DFT results

## Cs2K4Cu2O5 (space group C2)
r2SCAN+U results
formation energy: -1.2 eV atom⁻¹

## Al2O3 (aluminum oxide) (space group C2/m, no. 12)
r2SCAN meta-GGA results
∂E_g/∂p: 46.6 meV/GPa
computed ∂E_g/∂(ln V): -10.0 eV
bulk modulus under hydrostatic loading: 215 GPa
observed: Al2O3 (sapphire, R-3c): bulk modulus 252 GPa (298 K)

## Y2CuP2O (space group C2/m, no. 12)
r2SCAN meta-GGA results
abs(C_Q) for O: 0.427 MHz
max. NQR freq. (O): 0.121 MHz

## Y3Te4 (yttrium telluride) (space group Pbam, no. 55)
r2SCAN+rVV10 results
resistivity × MFP, worst axis: 94.7 ×10⁻¹⁶ Ω m²

## Cs-Na-Sc-Bi compound Cs2NaScBi2 (space group Ibam, no. 72)
r2SCAN+rVV10 results
cesium electric field gradient (V_zz): -1.70 ×10²¹ V/m²
EFG asymmetry (Cs): 0.44
abs(C_Q) for Cs: 0.141 MHz
max. NQR freq. (Cs): 0.030 MHz
sodium electric field gradient (V_zz): -0.78 ×10²¹ V/m²
EFG asymmetry (Na): 0.97

## ordered Mg0.1875Zn0.8125 (space group Amm2, no. 38)
r2SCAN meta-GGA results
formation energy: 0.0 eV atom⁻¹

## Ca4SiAs (space group P4/mmm, no. 123)
r2SCAN meta-GGA results
C11: 76.5 GPa
C12: 35.0 GPa
C13: 15.1 GPa
C33: 93.3 GPa
C44: 20.2 GPa
C66: 40.8 GPa

## Ca-Au-Al compound Ca2AuAl (space group Amm2, no. 38)
r2SCAN meta-GGA results
computed band gap: 0.0 eV